PBE+D3(BJ) run on (112̄0) GaAl₃PAs₃ surface (R3m), 10.0 Å thick film finished: ionisation energy = 5.18 eV